DFT results

AM05 run on KAuCl2 (P6_3/mmc) finished: formation energy = -1.05 eV per atom
DFT-LDA run on TaRu2Co (P4/mmm) finished: formation energy = -0.22 eV per atom
OFR2 run on Zr6MnIn2 (P-62m) (remark: doubtful: it includes the strain energy of another functional's geometry) finished: formation energy = -0.24 eV per atom
DFT (PBEsol) run on InB3N2Sb2 (P-4m2) finished: formation energy = 0.53 eV per atom
HSE06 hybrid DFT run on SrMg4 (I4/m) finished: formation energy = 0.00 eV per atom
MACE-MPA-0 (machine-learned potential) run on Zr2NbN3 (Immm) finished: formation energy = -1.49 eV per atom
r2SCAN meta-GGA run on AgInSn (P4_2/mmc) finished: formation energy = 0.02 eV per atom
HSE06+D3(BJ) run on InSnS3 (P-31m) finished: formation energy = -0.55 eV per atom
TM run on BeZn2CdTe4 (P-42m) finished: formation energy = -0.31 eV per atom
AM05 run on LiPdGa2 (Fm-3m) finished: formation energy = -0.54 eV per atom
HSE06 hybrid DFT run on MoVC2 (P6_3/mmc) (remark: doubtful: it includes the strain energy of another functional's geometry) finished: formation energy = -0.21 eV per atom
DFT-LDA run on Ni6TaSb (Cmmm) (remark: doubtful: it includes the strain energy of another functional's geometry) finished: formation energy = -0.26 eV per atom
r2SCAN+SOC run on BaCdAu2Zn (F222) finished: formation energy = -0.53 eV per atom
DFT (PBEsol) run on SrMg2Hf2O7 (I4/mmm) (remark: doubtful: two programs disagree under PBEsol) finished: formation energy = -3.16 eV per atom
DFT (PBEsol) run on Ir3Se8 (R-3) finished: formation energy = -0.33 eV per atom
DFT-LDA run on TlScCdF6 (P312) (remark: doubtful: it relaxed to a cell whose proportions differ from the given one's by over 8%) finished: formation energy = -2.97 eV per atom
PET-MAD-S 1.6 (machine-learned potential) run on CsK4H5 (C2/m) finished: formation energy = -0.26 eV per atom
r2SCAN meta-GGA run on HgBe2S2Te (P3m1) finished: formation energy = -0.56 eV per atom
HSE06 hybrid DFT run on ZrAu3 (P6_3/mmc) finished: formation energy = -0.41 eV per atom
DFT (PBEsol) run on Ag2CdTiS2Se2 (Fmm2) finished: formation energy = -0.57 eV per atom
BEEF-vdW run on LiGeAs (R-3m) finished: formation energy = -0.26 eV per atom
rVV10 run on VPb2I6 (C2/m) finished: formation energy = -0.90 eV per atom
PBEsol+SOC run on Rb2Na2HgAs2 (R-3m) finished: formation energy = -0.37 eV per atom
DFT (PBEsol) run on Ga3P2As (C222) finished: formation energy = -0.37 eV per atom